DFT results

(11-20)-oriented rhombohedral ordered Hg<sub>0.5</sub>Zn<sub>0.5</sub>Te surface (R3m, no. 160), 4.4 Å slab by DFT-PBE (remark: doubtful: it includes the strain energy of another functional's geometry) -> surface energy γ 0.16 J m⁻²